Computed values

Compound	Space group	Functional	Surface energy per unit area [J m-2]
tetragonal CdMg3Te4(113) surface	P-4m2, No. 115	r²SCAN+rVV10	0.5